Computed values

NiCl2···GeH3 pre-reaction complex for gas-phase abstraction leading to NiCl + GeH3Cl, in the doublet electronic state by ωB97X-D3(BJ) -> ΔS(298 K, 1 bar) relative to separated reactants -132.5 J/(mol K), Ni···Ge separation in the additional bonding contact between the reactants 2.34 Å, Ni-Ge MBO (additional reactant–reactant bond) 0.64, net charge of the first reactant fragment from Hirshfeld population analysis -0.22 e, excess of spin-up over spin-down electrons on the first reactant's atoms 1.12
pre-reaction adduct of NiCl2 and (CH3)3CNH2 on the gas-phase protolysis path yielding Ni((CH3)3CNH)Cl + HCl, multiplicity = 3 by ωB97X-D3(BJ) -> ΔS(298 K, 1 bar) relative to separated reactants -138.8 J/(mol K), net charge of the first reactant fragment from Hirshfeld population analysis -0.31 e, excess of spin-up over spin-down electrons on the first reactant's atoms 1.91
reactant complex for gas-phase abstraction from AlH(CH3)2 by atomic fluorine to give AlH(CH2)(CH3) and HF, in the doublet electronic state by ωB97X-D3(BJ) -> ΔS(298 K, 1 bar) relative to separated reactants -101.6 J/(mol K), Al···F separation in the additional bonding contact between the reactants 1.67 Å, Al-F MBO (additional reactant–reactant bond) 1.03, net charge of the first reactant fragment from Hirshfeld population analysis 0.32 e, excess of spin-up over spin-down electrons on the first reactant's atoms 0.98
reactant complex of the gas-phase oxidative addition Rh(EtCp)(CO) + H2S → RhH(EtCp)(SH)(CO), singlet spin state by ωB97X-D3(BJ) -> ΔS(298 K, 1 bar) relative to separated reactants -154.9 J/(mol K), net charge of the first reactant fragment from Hirshfeld population analysis -0.16 e
product complex (PC) for the ligand exchange NiCl2(g) + Zn(C2H5)2(g) → Ni(C2H5)Cl(g) + Zn(C2H5)Cl(g), multiplicity = 3 by ωB97X-D3(BJ) -> ΔS(298 K, 1 bar) relative to separated reactants -137.0 J/(mol K), Cl···Zn separation in the additional bonding contact between the reactants 2.33 Å, Cl-Zn MBO (additional reactant–reactant bond) 0.52, net charge of the first reactant fragment from Hirshfeld population analysis -0.13 e, excess of spin-up over spin-down electrons on the first reactant's atoms 1.73
pre-reaction complex of the gas-phase protonolysis WO2Cl2 + CH3CH(CH3)OH → WO2(CH3CH(CH3)O)Cl + HCl, singlet spin state by ωB97X-D3(BJ) -> ΔS(298 K, 1 bar) relative to separated reactants -177.0 J/(mol K), net charge of the first reactant fragment from Hirshfeld population analysis -0.27 e
the product complex of the gas-phase ligand exchange Al(CH3CH(CH3)O)(CH3)2 + Ga(CH3)3 → Al(CH3)3 + Ga(CH3CH(CH3)O)(CH3)2, singlet by ωB97X-D3(BJ) -> ΔS(298 K, 1 bar) relative to separated reactants -212.0 J/(mol K), Al···Ga separation in the additional bonding contact between the reactants 2.72 Å, Al-Ga MBO (additional reactant–reactant bond) 0.12, net charge of the first reactant fragment from Hirshfeld population analysis -0.05 e
reactant complex of the gas-phase abstraction Ru(acac)2(CO)2 + OH → Ru(CH3C(O)CHC(CH2)O)(acac)(CO)2 + H2O, doublet; acac: acetylacetonate by ωB97X-D3(BJ) -> ΔS(298 K, 1 bar) relative to separated reactants -131.1 J/(mol K), C···O separation in the additional bonding contact between the reactants 2.34 Å, C-O MBO (additional reactant–reactant bond) 0.22, net charge of the first reactant fragment from Hirshfeld population analysis 0.16 e, excess of spin-up over spin-down electrons on the first reactant's atoms 0.22
product complex of the gas-phase ligand exchange SiH2I2 + Al(N(CH3)2)3 → SiH2IN(CH3)2 + Al(N(CH3)2)2I, singlet spin state by ωB97X-D3(BJ) -> ΔS(298 K, 1 bar) relative to separated reactants -200.3 J/(mol K), Si···N separation in the additional bonding contact between the reactants 2.05 Å, Si-N MBO (additional reactant–reactant bond) 0.54, net charge of the first reactant fragment from Hirshfeld population analysis -0.28 e
reactant complex of the gas-phase abstraction Ru(C2H5)Cp(CO)2 + Cl → Ru(CH3CH)Cp(CO)2 + HCl, in the doublet electronic state by ωB97X-D3(BJ) -> ΔS(298 K, 1 bar) relative to separated reactants -115.6 J/(mol K), Ru···Cl separation in the additional bonding contact between the reactants 2.70 Å, Ru-Cl MBO (additional reactant–reactant bond) 0.58, net charge of the first reactant fragment from Hirshfeld population analysis 0.35 e, excess of spin-up over spin-down electrons on the first reactant's atoms 0.74
post-reactive complex in the gas-phase reaction of WH3Br2 with H2 to give WH4Br and HBr, in the doublet electronic state by ωB97X-D3(BJ) -> ΔS(298 K, 1 bar) relative to separated reactants -107.0 J/(mol K), net charge of the first reactant fragment from Hirshfeld population analysis -0.02 e, excess of spin-up over spin-down electrons on the first reactant's atoms 0.99
pre-reactive complex for gas-phase ligand exchange between NbHF4 and AlH3 to form NbH2F3 and AlH2F, singlet spin state by ωB97X-D3(BJ) -> ΔS(298 K, 1 bar) relative to separated reactants -151.1 J/(mol K), Nb···Al separation in the additional bonding contact between the reactants 2.86 Å, Nb-Al MBO (additional reactant–reactant bond) 0.41, H···Al separation in the additional bonding contact between the reactants 1.71 Å, H-Al MBO (additional reactant–reactant bond) 0.44, net charge of the first reactant fragment from Hirshfeld population analysis 0.02 e
product complex of the gas-phase protolysis Rh(EtCp)(chd) + PH3 → Rh(PH2)(chd) + EtCpH, singlet; EtCpH: 1-ethylcyclopentadiene, chd: 1,3-cyclohexadiene by ωB97X-D3(BJ) -> ΔS(298 K, 1 bar) relative to separated reactants -171.2 J/(mol K), net charge of the first reactant fragment from Hirshfeld population analysis 0.20 e
intermediate in the gas-phase ligand-exchange reaction ReCl5 + AlI3 → ReCl4I + AlClI2, spin triplet, original bonds retained alongside the new ones by ωB97X-D3(BJ) -> ΔS(298 K, 1 bar) relative to separated reactants -170.7 J/(mol K), net charge of the first reactant fragment from Hirshfeld population analysis 0.04 e, excess of spin-up over spin-down electrons on the first reactant's atoms 1.96
an intermediate of the gas-phase ligand exchange ReF6 + AlCl3 → ReClF5 + AlCl2F, doublet, with both the old and the new bonds by ωB97X-D3(BJ) -> ΔS(298 K, 1 bar) relative to separated reactants -165.6 J/(mol K), net charge of the first reactant fragment from Hirshfeld population analysis -0.03 e, excess of spin-up over spin-down electrons on the first reactant's atoms 0.99
the reactant complex of the gas-phase reaction Ru(cyclo[CHCHCHCHN])(EtCp) + C6H5OH → Ru(OC6H5)(cyclo[CHCHCHCHN]) + EtCpH, singlet; second reactant: a molecular model of a phenolic hydroxyl; surface modeled: an oxidised carbon mask, or a resist; EtCpH: 1-ethylcyclopentadiene by ωB97X-D3(BJ) -> ΔS(298 K, 1 bar) relative to separated reactants -184.1 J/(mol K), net charge of the first reactant fragment from Hirshfeld population analysis 0.10 e
the product complex of the gas-phase abstraction RhCl3 + GeH3 → RhCl2 + GeH3Cl, doublet by ωB97X-D3(BJ) (remark: a ground state's spin is unsure) -> ΔS(298 K, 1 bar) relative to separated reactants -152.6 J/(mol K)
the product complex of the gas-phase silylation Ni(CH2CHCH2)Cp + SiHCl3 → Ni(SiCl3)Cp + CH3CHCH2, singlet by ωB97X-D3(BJ) -> ΔS(298 K, 1 bar) relative to separated reactants -173.0 J/(mol K), net charge of the first reactant fragment from Hirshfeld population analysis 0.12 e
the product complex of the gas-phase ligand exchange GaH(C2H5)2 + AlH3 → GaH2(C2H5) + AlH2(C2H5), singlet by ωB97X-D3(BJ) -> ΔS(298 K, 1 bar) relative to separated reactants -161.2 J/(mol K), Ga···Al separation in the additional bonding contact between the reactants 2.59 Å, Ga-Al MBO (additional reactant–reactant bond) 0.35, Ga···H separation in the additional bonding contact between the reactants 1.75 Å, Ga-H MBO (additional reactant–reactant bond) 0.45, net charge of the first reactant fragment from Hirshfeld population analysis -0.04 e
reactant complex of the gas-phase protolysis Cu(P(CH3)3)(acac) + N2H4 → Cu(P(CH3)3)(NH2NH) + Hacac, singlet; Hacac: acetylacetone (enol), acac: acetylacetonate by ωB97X-D3(BJ) -> ΔS(298 K, 1 bar) relative to separated reactants -148.5 J/(mol K), net charge of the first reactant fragment from Hirshfeld population analysis -0.09 e
pre-reactive complex for gas-phase ligand exchange between Pt(CH2CHCH2)2 and Si2H6 to form PtH(CH2CHCH2) and CH2CHCH2SiH2SiH3, singlet spin state by ωB97X-D3(BJ) -> ΔS(298 K, 1 bar) relative to separated reactants -147.7 J/(mol K), Pt···Si separation in the additional bonding contact between the reactants 2.33 Å, net charge of the first reactant fragment from Hirshfeld population analysis 0.16 e
encounter complex in the gas-phase protolytic reaction of HfCl4 with PH3 yielding Hf(PH2)Cl3 and HCl, singlet spin state by ωB97X-D3(BJ) -> ΔS(298 K, 1 bar) relative to separated reactants -136.3 J/(mol K), net charge of the first reactant fragment from Hirshfeld population analysis -0.23 e
encounter complex in the gas-phase protolytic reaction of WO(CH3O)2F2 with CH3OH yielding WO(CH3O)3F and HF, singlet spin state by ωB97X-D3(BJ) -> ΔS(298 K, 1 bar) relative to separated reactants -172.7 J/(mol K), net charge of the first reactant fragment from Hirshfeld population analysis -0.18 e
encounter complex in the gas-phase protolytic reaction of BBr3 with PH3 yielding BBr2PH2 and HBr, singlet spin state by ωB97X-D3(BJ) -> ΔS(298 K, 1 bar) relative to separated reactants -151.9 J/(mol K), net charge of the first reactant fragment from Hirshfeld population analysis -0.41 e